DFT results

| formula | space group | case | functional | remark | result |
|---|---|---|---|---|---|
| Sc₄IrCo₂ | #166 | - | r2SCAN | - | density of electronic states g(E) within roughly 0.4 eV on either side of the Fermi level 0.619 states/eV per atom |
| NiAgCu2In2 | P3m1 | Au substituting for Ag, 1 in 6 | r2SCAN+SOC | - | density of electronic states g(E) within roughly 0.4 eV on either side of the Fermi level 0.332 states/eV per atom |
| Y₆RuIn₂ | #157 | point defect Ge_In, 1/6 substitution | r2SCAN | - | density of electronic states g(E) within roughly 0.4 eV on either side of the Fermi level 0.970 states/eV per atom |
| Ba₂Mg₃Al | #166 | point defect Mg_Ba⁰, 24-atom supercell | LAK | - | density of electronic states g(E) within roughly 0.4 eV on either side of the Fermi level 0.680 states/eV per atom |
| TiMoAlC | #186 | point defect V_Mo⁰, 32-atom supercell | LDA | - | density of electronic states g(E) within roughly 0.4 eV on either side of the Fermi level 0.458 states/eV per atom |
| Ti4Ta3NbC8 | P-1 | B substituting for C (site 4 of 4), 1 in 16 | r2SCAN+rVV10 | - | density of electronic states g(E) within roughly 0.4 eV on either side of the Fermi level 0.283 states/eV per atom |
| CuSn₂SeS₃ | #166 | point defect V_S⁰, 28-atom supercell | LDA | - | density of electronic states g(E) within roughly 0.4 eV on either side of the Fermi level 0.285 states/eV per atom |
| Hf₂ZrTaS₈ | #12 | - | OFR2 | - | density of electronic states g(E) within roughly 0.4 eV on either side of the Fermi level 0.315 states/eV per atom |
| Mg₃ZrPt₂ | #26 | - | r2SCAN+SOC | - | density of electronic states g(E) within roughly 0.4 eV on either side of the Fermi level 0.479 states/eV per atom |
| Ba₃Sr₂Ca | #65 | point defect Srᵢ⁰, 24-atom supercell | HSE06 | - | density of electronic states g(E) within roughly 0.4 eV on either side of the Fermi level 1.249 states/eV per atom |
| NpAl₄ | #74 | - | r2SCAN | not the ground state | density of electronic states g(E) within roughly 0.4 eV on either side of the Fermi level 0.522 states/eV per atom; spin polarisation in the vicinity of the Fermi level 26.69 %; maximum spin magnetic moment on a single atom 3.702 Bohr magnetons |
| Ca3Au9Sn2 | C2/m | neutral Au vacancy (next to 4 Au and 4 Sn), 28-atom cell | PBEsol | - | density of electronic states g(E) within roughly 0.4 eV on either side of the Fermi level 0.381 states/eV per atom |
| ordered Ta₀.₂₅Nb₀.₇₅Ni | #107 | - | LDA | - | density of electronic states g(E) within roughly 0.4 eV on either side of the Fermi level 0.696 states/eV per atom |
| PuIn₃ | #221 | point defect V_Pu⁰, 32-atom supercell | PBEsol | - | density of electronic states g(E) within roughly 0.4 eV on either side of the Fermi level 1.486 states/eV per atom; spin polarisation in the vicinity of the Fermi level 0.91 %; total magnetization of the cell 4.773 Bohr magnetons; maximum spin magnetic moment on a single atom 5.254 Bohr magnetons |
| Ba₈Pt₅ | #38 | - | r2SCAN+SOC | - | density of electronic states g(E) within roughly 0.4 eV on either side of the Fermi level 0.604 states/eV per atom |
| PdNi₂B | #63 | point defect C_B, 1/6 substitution | HSE06 | - | density of electronic states g(E) within roughly 0.4 eV on either side of the Fermi level 0.361 states/eV per atom |
| ScIn₂Hf₄N₇ | #12 | point defect Pb_In, 1/4 substitution | vdW-DF2 | - | density of electronic states g(E) within roughly 0.4 eV on either side of the Fermi level 0.198 states/eV per atom |
| LaYb3S6 | P21/m | - | HSE06 | - | density of electronic states g(E) within roughly 0.4 eV on either side of the Fermi level 0.773 states/eV per atom |
| TaSi₆C₇ | #160 | point defect Ge_C (site 7 of 7), 3.57% Ge substitution | optB88-vdW | - | density of electronic states g(E) within roughly 0.4 eV on either side of the Fermi level 0.166 states/eV per atom |
| HfNb₂IrO₈ | #65 | - | HSEsol | - | density of electronic states g(E) within roughly 0.4 eV on either side of the Fermi level 0.119 states/eV per atom |
| YTa₁₅Se₈ | #107 | - | HSE06+D3(BJ) | - | density of electronic states g(E) within roughly 0.4 eV on either side of the Fermi level 0.413 states/eV per atom |
| Zr3MnAl3Si2 | P-62m | - | PBEsol | - | density of electronic states g(E) within roughly 0.4 eV on either side of the Fermi level 0.589 states/eV per atom |
| Hf₂Zr₂TaS₁₀ | #164 | point defect Oᵢ⁰, 45-atom supercell | r2SCAN | - | density of electronic states g(E) within roughly 0.4 eV on either side of the Fermi level 0.195 states/eV per atom |
| Ti3Pd5 | P4/mmm | Be substituting for Pd (next to 2 Pd and 8 Ti), 10% Be | HSE12s | - | density of electronic states g(E) within roughly 0.4 eV on either side of the Fermi level 0.502 states/eV per atom |